- Li2InGa2Ge2As in P3m1: r2SCAN+rVV10 theoretical density 5.06 g/cm^3, energy of cohesion 3.22 eV atom⁻¹
- Cu4Si in P213, #198: r2SCAN theoretical density 8.02 g/cm^3, signed distance to the hull of all other phases (positive above) -7 meV/atom, energy of cohesion 4.13 eV atom⁻¹, density of states at the Fermi level 0.26 per eV per atom; vs expt.: Cu4Si (phase not stated): density 7.53 g/cm³
- ScAs in P63/mmc, #194: r2SCAN theoretical density 4.71 g/cm^3, signed distance to the hull of all other phases (positive above) 83 meV/atom, energy of cohesion 4.96 eV atom⁻¹, density of states at the Fermi level 0.12 per eV per atom; vs expt.: ScAs (Fm-3m): cohesive energy 945 kJ/mol, or 4.9 eV per atom (heats of formation)
- Ga5Al7O16 in P63/mmc, #194: r2SCAN theoretical density 4.39 g/cm^3, energy of cohesion 5.75 eV atom⁻¹
- IrZnGa2 in P42nm, #102: r2SCAN theoretical density 9.31 g/cm^3, energy of cohesion 3.96 eV atom⁻¹
- TaWN2 in P-6m2, #187: PBEsol theoretical density 15.79 g/cm^3, signed distance to the hull of all other phases (positive above) 160 meV/atom, density of states at the Fermi level 0.40 per eV per atom
- Pa2CoB10 in Pbam, #55: r2SCAN theoretical density 8.39 g/cm^3, signed distance to the hull of all other phases (positive above) -24 meV/atom, energy of cohesion 6.64 eV atom⁻¹, density of states at the Fermi level 0.43 per eV per atom
- RhIrSb2S2 in P21, #4: r2SCAN theoretical density 8.94 g/cm^3, signed distance to the hull of all other phases (positive above) -1 meV/atom, energy of cohesion 4.56 eV atom⁻¹
- Mg4NiGe in P4/nbm: PBEsol theoretical density 3.37 g/cm^3, density of states at the Fermi level 0.28 per eV per atom
- CaSc2O4 in Fd-3m, #227: r2SCAN theoretical density 3.46 g/cm^3, signed distance to the hull of all other phases (positive above) 25 meV/atom, energy of cohesion 6.74 eV atom⁻¹; vs expt.: CaSc2O4 (Pnma): density 3.89 g/cm³
- Tl2SnSiTe4 in P21/c, #14: r2SCAN+rVV10 theoretical density 6.47 g/cm^3, signed distance to the hull of all other phases (positive above) 17 meV/atom, energy of cohesion 3.13 eV atom⁻¹
- LiBa4Ge2ON5 in P1: r2SCAN theoretical density 5.48 g/cm^3, signed distance to the hull of all other phases (positive above) 30 meV/atom, energy of cohesion 4.39 eV atom⁻¹